formula, space group, case, functional, remark, result
Ni4Zn3Ge, Fmmm, -, OFR2, -, reflectivity at 589 nm 53.29 %; real part of the complex refractive index at 589 nm 2.002; imaginary refractive index (589 nm) 2.852; real part of the complex refractive index at 193 nm 1.678; imaginary refractive index (193 nm) 2.317
Rh3CoAl4, P4/mmm, -, DFT (PBEsol), -, reflectivity at 589 nm 49.09 %; real part of the complex refractive index at 589 nm 2.862; imaginary refractive index (589 nm) 2.752; real part of the complex refractive index at 193 nm 2.246; imaginary refractive index (193 nm) 1.833
Pt9CuIn2, P4/mmm, -, DFT (PBEsol), -, reflectivity at 589 nm 67.79 %; real part of the complex refractive index at 589 nm 2.881; imaginary refractive index (589 nm) 4.551; real part of the complex refractive index at 193 nm 1.770; imaginary refractive index (193 nm) 1.691
BaAgNiF6, C2, -, DFT (PBEsol), -, reflectivity at 589 nm 4.743 %; real part of the complex refractive index at 589 nm 1.552; imaginary refractive index (589 nm) 0.066; real part of the complex refractive index at 193 nm 1.455; imaginary refractive index (193 nm) 0.274
CoNiMn2, P4/mmm, -, DFT (PBEsol), -, reflectivity at 589 nm 59.61 %; real part of the complex refractive index at 589 nm 3.893; imaginary refractive index (589 nm) 3.822; real part of the complex refractive index at 193 nm 0.931; imaginary refractive index (193 nm) 1.699
ZrVB4, P6/mmm, -, DFT (PBEsol), -, reflectivity at 589 nm 48.11 %; real part of the complex refractive index at 589 nm 2.644; real part of the complex refractive index at 193 nm 2.267; imaginary refractive index (193 nm) 1.576
K3Na3Cd3Sn2PbS12, C2, -, TASK, -, reflectivity at 589 nm 13.88 %; real part of the complex refractive index at 589 nm 2.188; imaginary refractive index (589 nm) 0.000; real part of the complex refractive index at 193 nm 2.226; imaginary refractive index (193 nm) 0.983
W2Si, P-31m, -, AM05, -, reflectivity at 589 nm 52.66 %; real part of the complex refractive index at 589 nm 4.716; imaginary refractive index (589 nm) 2.679; real part of the complex refractive index at 193 nm 1.420; imaginary refractive index (193 nm) 2.615
Na2ZrTeO6, R-3, "vanadium substituting for zirconium, 1 in 4", MGGAC, -, reflectivity at 589 nm 11.57 %; real part of the complex refractive index at 589 nm 2.024; imaginary refractive index (589 nm) 0.101; real part of the complex refractive index at 193 nm 2.081; imaginary refractive index (193 nm) 0.793
TiCuNiAl, F-43m, -, DFT (r2SCAN), -, reflectivity at 589 nm 45.14 %; real part of the complex refractive index at 589 nm 3.356; imaginary refractive index (589 nm) 2.344; real part of the complex refractive index at 193 nm 1.545; imaginary refractive index (193 nm) 2.263
CoIr2Ni3GeSi5, Pmm2, -, DFT (PBEsol), -, reflectivity at 589 nm 47.58 %; real part of the complex refractive index at 589 nm 3.720; imaginary refractive index (589 nm) 2.471; real part of the complex refractive index at 193 nm 2.158; imaginary refractive index (193 nm) 2.609
coloradoite (HgTe), -, "Sb_Hg center, 25% Sb", WC+SOC, -, reflectivity at 589 nm 34.25 %; real part of the complex refractive index at 589 nm 2.926; imaginary refractive index (193 nm) 1.726
Pt2BiSbAs2, P2_1, -, DFT (PBEsol), -, reflectivity at 589 nm 58.56 %; imaginary refractive index (589 nm) 3.552; real part of the complex refractive index at 193 nm 1.351; imaginary refractive index (193 nm) 2.329
2H graphite (C), -, "Co_C center (site 1 of 2), 6.25% Co", rev-vdW-DF2, -, reflectivity at 589 nm 22.62 %; real part of the complex refractive index at 589 nm 1.979
tetragonal RuAl2, I4/mmm, "Bi-on-Al substitution, 1 out of 18", DFT (r2SCAN), -, reflectivity at 589 nm 42.02 %; real part of the complex refractive index at 589 nm 4.479; imaginary refractive index (589 nm) 0.941; real part of the complex refractive index at 193 nm 2.303; imaginary refractive index (193 nm) 2.731
Sc2Pd2Pt2Zn3, Cm, -, rSCAN, -, reflectivity at 589 nm 57.24 %; real part of the complex refractive index at 589 nm 2.389; imaginary refractive index (589 nm) 3.296; real part of the complex refractive index at 193 nm 1.514; imaginary refractive index (193 nm) 2.117
V2AgS4, Imm2, -, DFT (r2SCAN), -, reflectivity at 589 nm 47.20 %; real part of the complex refractive index at 589 nm 3.323; imaginary refractive index (589 nm) 2.547; real part of the complex refractive index at 193 nm 1.342; imaginary refractive index (193 nm) 1.711
Na3TeF, Pm-3m, "I substituting for Te, 1 in 8", MS-PBEl, doubtful, reflectivity at 589 nm 5.473 %; real part of the complex refractive index at 589 nm 1.591; imaginary refractive index (589 nm) 0.138; real part of the complex refractive index at 193 nm 1.846; imaginary refractive index (193 nm) 1.207
TaTi3Pt2Al6, P3m1, -, DFT (r2SCAN), -, reflectivity at 589 nm 53.78 %; real part of the complex refractive index at 589 nm 3.249; imaginary refractive index (589 nm) 3.173; real part of the complex refractive index at 193 nm 1.734; imaginary refractive index (193 nm) 2.452
Zr3NiIrPdAl3, P-6, -, TM, -, reflectivity at 589 nm 61.00 %; real part of the complex refractive index at 589 nm 3.643; imaginary refractive index (589 nm) 3.976; real part of the complex refractive index at 193 nm 1.369; imaginary refractive index (193 nm) 2.004
PtCu3Al4, Im-3m, -, DFT (PBEsol), -, reflectivity at 589 nm 69.09 %; real part of the complex refractive index at 589 nm 2.954; imaginary refractive index (589 nm) 4.753; imaginary refractive index (193 nm) 2.058
In2Ag12AlGa, I4/mmm, -, DFT (PBEsol), -, reflectivity at 589 nm 82.06 %; real part of the complex refractive index at 589 nm 0.954; imaginary refractive index (193 nm) 1.574
Nb2V2S5Te3, Pm, -, r2SCAN+D3(BJ), -, reflectivity at 589 nm 38.20 %; real part of the complex refractive index at 589 nm 3.485; imaginary refractive index (589 nm) 1.562; real part of the complex refractive index at 193 nm 1.465; imaginary refractive index (193 nm) 1.695
TaAg, Pm-3m, -, DFT (r2SCAN), -, reflectivity at 589 nm 54.00 %; imaginary refractive index (589 nm) 3.106; real part of the complex refractive index at 193 nm 2.336